Task: estimate the HSE06 + one-dimensional multiphonon theory result for Ir replacing Ti in rutile titanium dioxide (net spin 2 μB at charge +1 and 1 μB at charge 0) (remark: depends on the cell's size; other routes probably dominate; depends on where the coupling is taken; such values missed their lab check badly, and real capture can be far faster).
Answer: direct non-radiative multiphonon capture cross-section for electrons at 300 K, defect initially in charge state +1 2.6e-21 cm², direct non-radiative multiphonon capture cross-section for electrons at 150 K, defect initially in charge state +1 1.1e-21 cm², direct non-radiative multiphonon capture cross-section for electrons at 450 K, defect initially in charge state +1 8.3e-21 cm², electron capture coefficient C_n at 300 K by direct multiphonon capture, initial charge state +1 3.3e-14 cm³/s and E_a of the electron capture cross section around 300 K, defect initially in charge state +1 0.06 eV